Calculated properties

Crystal, Case, Method, Remark, Result
gaseous MoO(NH2), name: amidooxomolybdenum, G0W0@ωB97X-D3(BJ)//ωB97X-D3(BJ), not checked against measurements, "EB of occupied level 13 (numbered from the HOMO, degenerate levels grouped) 14.6 eV; EB of occupied level 14 (numbered from the HOMO, degenerate levels grouped) 16.9 eV; EB of occupied level 15 (numbered from the HOMO, degenerate levels grouped) 26.3 eV; EB of occupied level 16 (numbered from the HOMO, degenerate levels grouped) 27.4 eV"
gaseous Al(OEt)2, name: diethoxoaluminium, G0W0@ωB97X-D3(BJ)//ωB97X-D3(BJ), not checked against measurements, "EB of occupied level 13 (numbered from the HOMO, degenerate levels grouped) 20.4 eV; EB of occupied level 14 (numbered from the HOMO, degenerate levels grouped) 23.9 eV; EB of occupied level 15 (numbered from the HOMO, degenerate levels grouped) 30.3 eV"
gaseous La(SiMe3)Cl2, name: dichloro(trimethylsilyl)lanthanum, G0W0@ωB97X-D3(BJ)//ωB97X-D3(BJ), not checked against measurements, "EB of occupied level 13 (numbered from the HOMO, degenerate levels grouped) 22.8 eV; EB of occupied level 14 (numbered from the HOMO, degenerate levels grouped) 23.2 eV; EB of occupied level 15 (numbered from the HOMO, degenerate levels grouped) 23.4 eV; EB of occupied level 16 (numbered from the HOMO, degenerate levels grouped) 26.5 eV; EB of occupied level 17 (numbered from the HOMO, degenerate levels grouped) 26.8 eV"
gaseous AsH(NEt2)2, name: bis(diethylamino)arsine, G0W0@ωB97X-D3(BJ)//ωB97X-D3(BJ), -, "EB of occupied level 13 (numbered from the HOMO, degenerate levels grouped) 14.7 eV; EB of occupied level 14 (numbered from the HOMO, degenerate levels grouped) 15.6 eV; EB of occupied level 15 (numbered from the HOMO, degenerate levels grouped) 16.0 eV; EB of occupied level 16 (numbered from the HOMO, degenerate levels grouped) 16.4 eV; EB of occupied level 17 (numbered from the HOMO, degenerate levels grouped) 18.2 eV; EB of occupied level 18 (numbered from the HOMO, degenerate levels grouped) 18.7 eV"
gaseous MoO2Cl2(OH2), name: aquadichlorodioxomolybdenum, G0W0@ωB97X-D3(BJ)//ωB97X-D3(BJ), not checked against measurements, "EB of occupied level 13 (numbered from the HOMO, degenerate levels grouped) 20.6 eV; EB of occupied level 14 (numbered from the HOMO, degenerate levels grouped) 25.1 eV; EB of occupied level 15 (numbered from the HOMO, degenerate levels grouped) 28.7 eV; EB of occupied level 16 (numbered from the HOMO, degenerate levels grouped) 34.1 eV"
gaseous CuF(hfac), name: fluoro(hexafluoroacetylacetonato)copper, G0W0@ωB97X-D3(BJ)//ωB97X-D3(BJ), not checked against measurements, "EB of occupied level 13 (numbered from the HOMO, degenerate levels grouped) 15.2 eV; EB of occupied level 14 (numbered from the HOMO, degenerate levels grouped) 15.5 eV; EB of occupied level 15 (numbered from the HOMO, degenerate levels grouped) 15.5 eV; EB of occupied level 16 (numbered from the HOMO, degenerate levels grouped) 15.5 eV; EB of occupied level 17 (numbered from the HOMO, degenerate levels grouped) 15.6 eV; EB of occupied level 18 (numbered from the HOMO, degenerate levels grouped) 16.0 eV"
gaseous Ti(OiPr)2, name: diisopropoxotitanium, G0W0@ωB97X-D3(BJ)//ωB97X-D3(BJ), not checked against measurements, "EB of occupied level 13 (numbered from the HOMO, degenerate levels grouped) 15.9 eV; EB of occupied level 14 (numbered from the HOMO, degenerate levels grouped) 16.2 eV; EB of occupied level 15 (numbered from the HOMO, degenerate levels grouped) 18.9 eV; EB of occupied level 16 (numbered from the HOMO, degenerate levels grouped) 19.2 eV; EB of occupied level 17 (numbered from the HOMO, degenerate levels grouped) 22.3 eV; EB of occupied level 18 (numbered from the HOMO, degenerate levels grouped) 24.1 eV"
gaseous FeCp(OH), name: (cyclopentadienyl)(hydroxo)iron, G0W0@ωB97X-D3(BJ)//ωB97X-D3(BJ), not checked against measurements, "EB of occupied level 13 (numbered from the HOMO, degenerate levels grouped) 13.3 eV; EB of occupied level 14 (numbered from the HOMO, degenerate levels grouped) 13.7 eV; EB of occupied level 15 (numbered from the HOMO, degenerate levels grouped) 14.0 eV; EB of occupied level 16 (numbered from the HOMO, degenerate levels grouped) 14.0 eV; EB of occupied level 17 (numbered from the HOMO, degenerate levels grouped) 14.1 eV; EB of occupied level 18 (numbered from the HOMO, degenerate levels grouped) 15.5 eV"
gaseous GeCl3(OiPr), name: trichloro(isopropoxy)germane, G0W0@ωB97X-D3(BJ)//ωB97X-D3(BJ), -, "EB of occupied level 13 (numbered from the HOMO, degenerate levels grouped) 16.6 eV; EB of occupied level 14 (numbered from the HOMO, degenerate levels grouped) 18.6 eV; EB of occupied level 15 (numbered from the HOMO, degenerate levels grouped) 20.0 eV"
gaseous WF5(NiPr2), name: (diisopropylamido)pentafluorotungsten, G0W0@ωB97X-D3(BJ)//ωB97X-D3(BJ), not checked against measurements, "EB of occupied level 13 (numbered from the HOMO, degenerate levels grouped) 14.8 eV; EB of occupied level 14 (numbered from the HOMO, degenerate levels grouped) 15.0 eV; EB of occupied level 15 (numbered from the HOMO, degenerate levels grouped) 15.4 eV; EB of occupied level 16 (numbered from the HOMO, degenerate levels grouped) 15.6 eV; EB of occupied level 17 (numbered from the HOMO, degenerate levels grouped) 15.7 eV; EB of occupied level 18 (numbered from the HOMO, degenerate levels grouped) 16.0 eV"
gaseous SiEt(OMe)3, name: ethyltrimethoxysilane, G0W0@ωB97X-D3(BJ)//ωB97X-D3(BJ), -, "EB of occupied level 13 (numbered from the HOMO, degenerate levels grouped) 16.5 eV; EB of occupied level 14 (numbered from the HOMO, degenerate levels grouped) 17.8 eV"
gaseous TiF4(NCMe), name: (acetonitrile)tetrafluorotitanium, G0W0@ωB97X-D3(BJ)//ωB97X-D3(BJ), not checked against measurements, "EB of occupied level 13 (numbered from the HOMO, degenerate levels grouped) 30.3 eV; EB of occupied level 14 (numbered from the HOMO, degenerate levels grouped) 35.5 eV"
gaseous NbCl5(thf), name: pentachloro(tetrahydrofuran)niobium, G0W0@ωB97X-D3(BJ)//ωB97X-D3(BJ), not checked against measurements, "EB of occupied level 13 (numbered from the HOMO, degenerate levels grouped) 13.6 eV; EB of occupied level 14 (numbered from the HOMO, degenerate levels grouped) 13.8 eV; EB of occupied level 15 (numbered from the HOMO, degenerate levels grouped) 13.8 eV; EB of occupied level 16 (numbered from the HOMO, degenerate levels grouped) 14.5 eV; EB of occupied level 17 (numbered from the HOMO, degenerate levels grouped) 15.3 eV; EB of occupied level 18 (numbered from the HOMO, degenerate levels grouped) 16.0 eV"
gaseous MoH(CO)4, name: tetracarbonylhydridomolybdenum, G0W0@ωB97X-D3(BJ)//ωB97X-D3(BJ), not checked against measurements, "EB of occupied level 13 (numbered from the HOMO, degenerate levels grouped) 34.6 eV"
gaseous OsI, name: osmium monoiodide, G0W0@ωB97X-D3(BJ)//ωB97X-D3(BJ), not checked against measurements, "EB of occupied level 13 (numbered from the HOMO, degenerate levels grouped) 20.7 eV"
gaseous Ge(NMe2)3, name: tris(dimethylamido)germanium, G0W0@ωB97X-D3(BJ)//ωB97X-D3(BJ), not checked against measurements, "EB of occupied level 13 (numbered from the HOMO, degenerate levels grouped) 19.8 eV; EB of occupied level 14 (numbered from the HOMO, degenerate levels grouped) 20.6 eV; EB of occupied level 15 (numbered from the HOMO, degenerate levels grouped) 22.7 eV; EB of occupied level 16 (numbered from the HOMO, degenerate levels grouped) 27.2 eV; EB of occupied level 17 (numbered from the HOMO, degenerate levels grouped) 27.7 eV"
gaseous TiClBr2, name: dibromochlorotitanium, G0W0@ωB97X-D3(BJ)//ωB97X-D3(BJ), not checked against measurements, "EB of occupied level 13 (numbered from the HOMO, degenerate levels grouped) 24.1 eV; EB of occupied level 14 (numbered from the HOMO, degenerate levels grouped) 24.8 eV"
gaseous Fe(CO)2(NO), name: dicarbonyl(nitrosyl)iron, G0W0@ωB97X-D3(BJ)//ωB97X-D3(BJ), not checked against measurements; spin-contaminated, "EB of occupied level 13 (numbered from the HOMO, degenerate levels grouped) 16.0 eV; EB of occupied level 14 (numbered from the HOMO, degenerate levels grouped) 16.4 eV; EB of occupied level 15 (numbered from the HOMO, degenerate levels grouped) 16.5 eV; EB of occupied level 16 (numbered from the HOMO, degenerate levels grouped) 16.9 eV; EB of occupied level 17 (numbered from the HOMO, degenerate levels grouped) 19.5 eV; EB of occupied level 18 (numbered from the HOMO, degenerate levels grouped) 20.4 eV"
gaseous RhH(PF3)4, name: hydridotetrakis(trifluorophosphine)rhodium, G0W0@ωB97X-D3(BJ)//ωB97X-D3(BJ), not checked against measurements, "EB of occupied level 13 (numbered from the HOMO, degenerate levels grouped) 19.5 eV; EB of occupied level 14 (numbered from the HOMO, degenerate levels grouped) 19.6 eV; EB of occupied level 15 (numbered from the HOMO, degenerate levels grouped) 20.0 eV; EB of occupied level 16 (numbered from the HOMO, degenerate levels grouped) 22.8 eV; EB of occupied level 17 (numbered from the HOMO, degenerate levels grouped) 38.6 eV; EB of occupied level 18 (numbered from the HOMO, degenerate levels grouped) 40.0 eV"
gaseous CuCp(thf), name: (cyclopentadienyl)(tetrahydrofuran)copper, G0W0@ωB97X-D3(BJ)//ωB97X-D3(BJ), not checked against measurements, "EB of occupied level 13 (numbered from the HOMO, degenerate levels grouped) 15.4 eV; EB of occupied level 14 (numbered from the HOMO, degenerate levels grouped) 16.4 eV; EB of occupied level 15 (numbered from the HOMO, degenerate levels grouped) 16.5 eV; EB of occupied level 16 (numbered from the HOMO, degenerate levels grouped) 16.9 eV; EB of occupied level 17 (numbered from the HOMO, degenerate levels grouped) 17.4 eV; EB of occupied level 18 (numbered from the HOMO, degenerate levels grouped) 18.0 eV"
gaseous InMe(SH), name: methyl(sulfanyl)indium, G0W0@ωB97X-D3(BJ)//ωB97X-D3(BJ), not checked against measurements, "EB of occupied level 13 (numbered from the HOMO, degenerate levels grouped) 24.5 eV; EB of occupied level 14 (numbered from the HOMO, degenerate levels grouped) 24.5 eV"
gaseous BMe2(OPh), name: dimethyl(phenoxy)borane, G0W0@ωB97X-D3(BJ)//ωB97X-D3(BJ), -, "EB of occupied level 13 (numbered from the HOMO, degenerate levels grouped) 15.6 eV; EB of occupied level 14 (numbered from the HOMO, degenerate levels grouped) 16.8 eV; EB of occupied level 15 (numbered from the HOMO, degenerate levels grouped) 18.1 eV; EB of occupied level 16 (numbered from the HOMO, degenerate levels grouped) 19.9 eV; EB of occupied level 17 (numbered from the HOMO, degenerate levels grouped) 20.0 eV"
gaseous BMe(OEt), name: ethoxo(methyl)boron, G0W0@ωB97X-D3(BJ)//ωB97X-D3(BJ), not checked against measurements, "EB of occupied level 13 (numbered from the HOMO, degenerate levels grouped) 16.6 eV; EB of occupied level 14 (numbered from the HOMO, degenerate levels grouped) 17.8 eV; EB of occupied level 15 (numbered from the HOMO, degenerate levels grouped) 21.1 eV; EB of occupied level 16 (numbered from the HOMO, degenerate levels grouped) 22.7 eV; EB of occupied level 17 (numbered from the HOMO, degenerate levels grouped) 24.7 eV; EB of occupied level 18 (numbered from the HOMO, degenerate levels grouped) 31.9 eV"
gaseous Ir(C2H4)2, name: bis(ethylene)iridium, G0W0@ωB97X-D3(BJ)//ωB97X-D3(BJ), not checked against measurements, "EB of occupied level 13 (numbered from the HOMO, degenerate levels grouped) 16.0 eV; EB of occupied level 14 (numbered from the HOMO, degenerate levels grouped) 19.5 eV; EB of occupied level 15 (numbered from the HOMO, degenerate levels grouped) 24.2 eV; EB of occupied level 16 (numbered from the HOMO, degenerate levels grouped) 24.5 eV"